Calculated properties

Compound; Symmetry; Case; Functional; Remark; Result
the first transition state in the aqueous cleavage of the Hf-O bond of Hf(OH)3-OHf(OH)3 (a cluster model of HfO2) by F⁻; -; "2 further explicit waters, etchant at 1 mol/L, a path on which the metal first binds the new group; at this point: Hf-F forms"; ωB97M-V/SMD//B3LYP-D4; -; "bond order (Wiberg) of the Hf–O linkage to the departing fragment 0.79; intrinsic atomic orbital (IAO) charge on the Hf center 1.74 e; IAO partial charge of the leaving oxygen atom -0.89 e; Wiberg bond order of the Hf–F bond being formed 0.11"
ruthenium grain boundary diffusion in fcc rhodium at the Σ9 (221)[1-10] symmetric tilt GB; -; -; DFT (PBEsol); "the same calculation in r2SCAN missed its lab check; not relaxed in its magnetic state"; ΔE_seg (reference: most stable solute site in bulk Rh, negative = segregation favored) -0.05 eV
Ge-Si bond oxidation in an aqueous medium with H2O2 as the oxidizing agent (SiGe represented by a GeHF2-SiH3 cluster); -; 3 further explicit waters, etchant at 1 mol/L, multistep oxidation; PBE0-D3(BJ)/SMD//B3LYP-D4; "this method missed its lab check; the change with temperature is unreliable; ωB97M-V's barriers for Ge and SiGe are far above those from measured etch rates"; log10 of the Eyring rate constant per bond (s⁻¹) at 80 °C and 1 M etchant 0.9
SiO2/4H-SiC stack with (0001) and (000-1) interfaces; -; "Si atom (bonded to 4 C at 1.73 to 1.95 Å; 2.8 Å from the defect's centre; 3.7 Å into the 4H-SiC from the interface at the Si face (0001) of 4H-SiC) at a Si vacancy (charge +2; 5.8 Å into the 4H-SiC from the interface at the Si face (0001) of 4H-SiC) in a stack"; PBEsol ΔSCF on HSE06 geometries; "atoms' shifts narrowly missed their lab check; one small model of the interface; atoms move off their sites; the frozen core made Si's shifts 12% too large in test molecules"; "Si 2p core-level shift relative to the mean binding energy inside defect-free 4H-SiC 0.29 eV; Si 2p binding energy shift due to initial-state effects, relative to the line averaged over the 4H-SiC interior before the defect is introduced 0.37 eV; screening term in ΔEB(Si 2p), with the mean line inside the defect-free 4H-SiC taken as zero -0.08 eV"
amorphous oxide of In and Zn in the atomic ratio 1:1; -; "Zn atom (with a share of the trapped electrons; neighbours O at 1.98, 1.98 and 2.12 Å; nearest metal Zn at 2.50 Å; 2.16 Å from the defect) at an O vacancy holding one H (charge -1; as H on metal; the missing O was bonded to 1 In and 3 Zn; nearest metals Zn at 2.2 Å, Zn at 2.2 Å, Zn at 2.2 Å, In at 2.3 Å and Zn at 2.7 Å)"; LAK ΔSCF on r2SCAN geometries; "not checked against measurements; a learned potential made the glass; it may ionize in a larger cell; metals trap two of the electrons, and in HSE06 such forms are almost never as stable as charge +1; without the cell's charged background, about 0.2 eV higher per unit of positive charge"; Zn 2p core-level shift (CLS) from the mean Zn binding energy in the pristine film 0.15 eV
amorphous oxide of In and Zn in the atomic ratio 5:1; -; "O atom (neighbours Zn at 2.12 Å (which has 5 O), In at 2.13 Å (5 O), In at 2.14 Å (5 O), In at 2.21 Å (5 O); 2.67 Å from the defect) at interstitial H (charge -1; as H on metal; nearest metals In at 1.9 Å, In at 1.9 Å, In at 3.2 Å, In at 3.2 Å and In at 3.5 Å)"; DFT (r2SCAN); "not checked against measurements; a learned potential made the glass; usually not the lowest form at this charge; includes a lasting rearrangement of the glass; without the cell's charged background, about 0.2 eV higher per unit of positive charge; with the core hole its sign may differ"; "initial-state O 1s core-level binding energy shift relative to the O average in the defect-free film 0.02 eV; O 1s binding energy shift without final-state effects, relative to the same atom in the absence of the defect 0.46 eV"
cubic Sc2O3; Ia-3; Ge on Sc's site next to a vacancy of Sc, in the lowest form on its migration path; DFT (r2SCAN); "a rival form or path lies close; not checked against measurements"; "algebraically smallest eigenvalue of Pij, the elastic dipole tensor, in the -2 charge state with EF at the valence-band edge (positive if the crystal expands) -1.0 eV; P2 (principal elastic dipole components ordered P1 ≤ P2 ≤ P3, positive = expansive), q = -2, EF = E_VBM 0.5 eV; largest elastic dipole eigenvalue at charge -2, Fermi energy at the valence-band maximum (positive if the lattice expands) 4.7 eV"
amorphous oxide of In and Zn in the atomic ratio 1:2; -; "H atom (neighbours Zn at 1.65 Å (which has 4 O), Zn at 1.67 Å (3 O); nearest O at 2.67 and 2.73 Å) at an O vacancy holding one H (charge -1; as H on metal; the missing O was bonded to 4 Zn; nearest metals Zn at 1.7 Å, Zn at 1.8 Å, Zn at 2.3 Å, Zn at 3.2 Å and Zn at 3.4 Å)"; DFT (r2SCAN); "such values missed their lab check, which had only other elements; a learned potential made the glass; it may ionize in a larger cell; metals trap two of the electrons, and in HSE06 such forms are almost never as stable as charge +1; includes a lasting rearrangement of the glass"; "C_Q(²H) 0.084 MHz; asymmetry parameter η of the electric field gradient tensor 0.08"
Ti atom dissolved interstitially in amorphous LaAlO3; -; charge +3, mean over cells' lowest sites; DFT (r2SCAN); a learned potential made the glass; "net atomic charge of Ti from Bader analysis 1.96 e; total magnetisation 1 μ_B"
Ge-Ge scission by NH2O⁻(aq) (Ge model cluster: GeH(GeH3)(OH)-GeH3); -; 3 further explicit waters, etchant at 1 mol/L, associative path; ωB97M-V/SMD//B3LYP-D4; "this method missed its lab check; ωB97M-V's barriers for Ge and SiGe are far above those from measured etch rates"; "Gibbs free energy barrier at 25 °C (largest rise from the reactants or any preceding minimum) 72.9 kJ/mol; log10 of the Eyring rate constant per bond (s⁻¹) at 25 °C and 1 M etchant 0.0; log_10 of the second-order transition-state theory rate constant per bond in M⁻¹ s⁻¹ (25 °C, dilute limit) 0.0"
C-doped AlP (F-43m, 6.25% of P sites substituted, 1.5×10²¹ cm⁻³); -; periodic array of neutral dopants, at the undoped r2SCAN lattice, no spin-orbit coupling; TASK on r2SCAN geometries; the same calculation in HSE06 missed its lab check; computed change in Eg with doping (host-like valence edge to host-like conduction edge) -0.028 eV
gas-phase ion-pair formation e⁻ + SiCl3(iPr-amd) → SiCl2(iPr-amd)⁺ + Cl⁻ + e⁻; -; iPr-amd: N,N'-diisopropylacetamidinato; ωB97M-V//ωB97X-D3(BJ); not checked against measurements; thermochemical threshold at 0 K 5.49 eV
PdSi; Pnma; self-supporting film (orientation (001), thickness 1.23 nm), 16 atomic layers, both faces Si-terminated and cut 0.73 Å above the next Pd layer, 300 K, current along [100]; PBEsol + non-self-consistent spin-orbit coupling on rescaled r2SCAN geometries; not checked against measurements; "conductance per unit width in the ballistic limit (Fermi energy shifted by -0.2 eV) 5.07 G₀/nm; conductance per unit width in the ballistic limit (Fermi energy shifted by -0.1 eV) 5.10 G₀/nm; conductance per unit width in the ballistic limit (Fermi energy shifted by +0.1 eV) 8.43 G₀/nm; conductance per unit width in the ballistic limit (Fermi energy shifted by +0.2 eV) 8.48 G₀/nm"
Si(100)-(2×1), with one H on each dimer atom; -; reaction Si-H* + Ti(C5Me5)(OMe)3 → Si-Ti(C5Me5)(OMe)2* + MeOH (ligand exchange on a hydrogen-ended surface), 1.18 nm² cell; RPBE//r2SCAN+rVV10; "not checked against measurements; the saddle may be that of another motion"; "barrier height ΔE‡ referenced to the adsorbed reactant state 1.32 eV; TS energy relative to isolated reactants 2.01 eV; reverse barrier from the adsorbed products -0.28 eV; overall barrier Eb (biggest climb from any state to a downstream state, up to and including desorption) 2.29 eV"
unsupported monoclinic θ-Al2O3(001) film (C2/m, 4 cation layers); -; indexed on a 11.8 × 2.9 × 5.6 Å cell, bare; r2SCAN+rVV10; "not checked against measurements; it may have no barrier to the lower form; only metastable"; "ΔE above the lowest-energy configuration found for the same film 187 meV per cation; magnitude of the vacuum potential step across the slab 2.38 eV"
a 4-atom Al cluster on hydroxylated monoclinic HfO2(-111), with 2.3 terminal OH and 2.3 bridging OH per nm²; -; lowest form found, unreacted with the surface; rev-vdW-DF2; "the same calculation in r2SCAN+rVV10 missed its lab check; rests on an intact structure that is metastable against reacting with the surface"; "reaction energy for cluster(N) → cluster(N−1) + isolated adatom, all adsorbed 0.71 eV; energy to split into supported clusters of 2 and 2 atoms 1.29 eV"
gaseous LaCl2(NMe3); -; name: dichloro(trimethylamine)lanthanum; ωB97M-V//ωB97X-D3(BJ); "not checked against measurements; a ground state's spin is unsure"; adiabatic electron affinity (AEA) 0.59 eV
amorphous ZrF4 (a-ZrF4); -; reaction Zr* + 4 F* + NH3(g) → Zr vacancy + ZrF4(NH3)(g) at a top Zr atom (originally bonded to 6 F), 1.39 nm² cell; RPBE//r2SCAN+rVV10; "not checked against measurements; one site of one small amorphous model"; overall reaction energy, normalised to the number of atoms removed 0.65 eV
a single Mn adatom on Mo(110); -; unreacted with the surface; r2SCAN+rVV10; this method missed its lab check; atomic binding energy to the surface, referenced to the atom in vacuum (positive if bound) 3.31 eV
RhAl; Pm-3m; He at a vacancy trap on the Al sublattice; r2SCAN+rVV10 on rescaled r2SCAN geometries; not checked against measurements; "base-10 logarithm of the number of vacancies per host atom needed to bind half of the helium atoms at 100 °C -52.5; base-10 logarithm of the number of vacancies per host atom needed to bind half of the helium atoms at 400 °C -28.8; base-10 logarithm of the number of vacancies per host atom needed to bind half of the helium atoms at 800 °C -17.8"
β-Si3N4; -; complex formed by an oxygen-on-nitrogen substitution and a vacancy on the nitrogen sublattice (O_N–V_N), on the N site with 3 Si neighbours at a mean 1.73 Å and the N site with 3 Si neighbours at a mean 1.74 Å, net spin 1 μB at charge -1 and 0 μB at charge -2; r2SCAN + one-dimensional multiphonon theory with HSE06 coupling; "depends on where the coupling is taken; such values missed their lab check badly, and real capture can be far faster"; direct multiphonon electron capture cross-section at room temperature, charge state -1 7.2e-19 cm²
InGaZnO4; -; O primary knock-on atom (PKA), layered, Ga/Zn-ordered structure, axes b < a < c, bonded to 1 Ga and 3 In, 182-atom cell at 0 K, kicked about 3° off [010], 43° from pointing at a bonded neighbour, on a line that passes 0.2 Å from the O atom 3.3 Å ahead; r2SCAN molecular dynamics; -; "maximum displacement of the primary knock-on atom after a recoil of 11.9 eV 2.50 Å; maximum displacement of the primary knock-on atom after a recoil of 14.3 eV 3.06 Å; maximum displacement of the primary knock-on atom after a recoil of 17.2 eV 4.66 Å"
amorphous In-Ga-Zn-O (In:Ga:Zn = 5:1:3); -; "O atom (bonded to 1 In and 3 Zn; 2.97 Å from the defect) at an O vacancy holding one H (charge +1; as H on metal; the missing O was bonded to 2 In and 2 Zn; nearest metals Zn at 1.8 Å, In at 2.2 Å, In at 2.2 Å, Zn at 2.9 Å and Zn at 3.5 Å)"; DFT (r2SCAN); "not checked against measurements; a learned potential made the glass; without the cell's charged background, about 0.2 eV higher per unit of positive charge; with the core hole its sign may differ"; "initial-state O 1s core-level binding energy shift relative to the O average in the defect-free film -0.05 eV; O 1s binding energy shift without final-state effects, relative to the same atom in the absence of the defect 0.11 eV"
gallium on the arsenic site near the Al2O3/GaAs(001) interface (As-terminated GaAs); -; 9.4 Å into the GaAs from interface 2, the lower As-terminated (001) face of GaAs against Al2O3, at a site bonded to 4 Ga, Fermi level at the VBM of GaAs, against α-Ga and grey As; HISS; "one site in one model; not converged with the cell's size; a hybrid's energy for a metal is a doubtful reference; not checked against measurements"; "E_form(q = +2) 2.82 eV; E_form(q = +1) 2.65 eV; E_form(q = 0) 2.75 eV; E_form(q = -1) 3.32 eV"
bare Al(111) substrate; -; ordered monolayer of the phosphonic acid C11H25O4P (R-PO(OH)2 → RPO3H* + ½ H2, R = 11-hydroxyundecyl), 4.84 molecules per nm², 1 per cell; rev-vdW-DF2; this kind of calculation missed its lab check; monolayer thickness (top atom of the uncoated surface to top atom of the molecules, excluding H) 15.5 Å
OH-terminated α-cristobalite SiO2(101), 4.9 single SiOH/nm²; -; "reaction O-Ni(C5H5)* + H2O + H2O → O-Ni(OH)* + CpH + H2O (co-reactant's ligand exchange; following O-H* + NiCp2 → O-Ni(C5H5)* + CpH; the grafted Ni is bonded to one O of the surface), 1.63 nm² cell"; HSE06-D3(BJ)//r2SCAN+rVV10; not checked against measurements; "ΔE_coads, both molecules before reaction, negative means bound -1.68 eV; energy change on going from the separated reactants to the separated products 0.70 eV; energy of the separated products relative to the separated reactants, at the best site found 0.63 eV; ΔE_rxn from the separated reactants to the adsorbed products, prior to desorption 0.03 eV; combined desorption energy of both gas-phase products 0.68 eV"
InGaZnO4 (space group R3m) doped with 1.4×10²¹ cm⁻³ V on 11.1% of the Ga sites; -; crystal with Ga and Zn in separate layers, periodic array of neutral dopants, at the undoped r2SCAN lattice, a competing form, site symmetry m; DFT (r2SCAN); not checked against measurements; "energy relative to the preferred form with site symmetry m 0.00 eV; avg. NN bond length at the V atom 1.959 Å; shortest bond length around V 1.921 Å; maximum nearest-neighbor (NN) distance d_max of V 2.060 Å; distance of V from the ideal lattice position 0.07 Å; mag. moment/dopant 1.93 μ_B"
cubic SrTiO3 (Pm-3m) with Sn on 6.25% of the Ti sites (1.0×10²¹ cm⁻³); -; periodic array of neutral dopants, at the undoped r2SCAN lattice, no spin-orbit coupling; LAK on r2SCAN geometries; "not checked against measurements; forms that distort the whole host were lower"; computed Eg between filled and empty bands (doped supercell, sampled k-points) 2.572 eV
MoO2Cl2(ads) → MoO2Cl(ads) + Cl(ads) on Mo3Si(110) (Si termination, I precoverage 5.9 nm⁻²); -; 1.35 nm² cell; rev-vdW-DF2; "this method missed its lab check on clean surfaces' barriers; the barrier may be far too high, as the path may not begin at the reactant's lowest pose; the layer rearranges into a higher form than its reference, and a lower one may exist"; "barrier height from the adsorbed reactant to the transition state 1.04 eV; transition-state energy relative to the gas-phase reactant 0.38 eV"
hydroxylated anatase TiO2(001) at a terminal OH coverage of 4.7 nm⁻²; -; C atom (bonded to 3 H and C) of intact adsorbed BuOH, coverage 0.78 per nm²; r2SCAN ΔSCF on r2SCAN+rVV10 geometries; "not checked against measurements; the real surface's full reconstruction is left out"; "core-level C 1s binding-energy shift (relative to C bonded to 3 H and C in gaseous BuOH) -0.29 eV; initial-state part of the C 1s shift (relative to C bonded to 3 H and C in gaseous BuOH) 0.74 eV; final-state (screening) part of the C 1s shift (relative to C bonded to 3 H and C in gaseous BuOH) -1.03 eV"
polar o-Hf0.5Zr0.5O2 with 6.25% of the cations replaced by Sr and 3.12% of the O sites left vacant as compensation; -; (111) film at 0% biaxial strain, one quasi-random Hf15Zr15Sr2O62 cell, uniform polarization reversal with oxygen crossing the cation planes, through Pbcm; DFT (r2SCAN); not checked against measurements; "polarisation switching barrier 141.1 meV per formula unit; total energy change on polarization reversal with the dopant configuration frozen 0.7 meV per formula unit; ½ΔP on switching, c-axis component 63.6 μC cm⁻²"
monoclinic Ga2O3; -; complex formed by a nitrogen-on-oxygen substitution and a zinc-on-gallium substitution (N_O–Zn_Ga), charge 0, on the O site with 3 Ga at 1.84 to 1.94 Å and the Ga site with 4 O at 1.84 to 1.87 Å, atom: Ga with 3 O at 1.84 to 1.87 Å and 1 N at 1.93 Å, 1.9 Å from the defect; HSE06 ΔSCF on r2SCAN geometries; such values missed their lab check, which had only other elements; "ΔEB(Ga 2p) relative to the same site in the perfect lattice -0.04 eV; ΔEB(Ga 2p) relative to the perfect-crystal Ga site average 0.00 eV"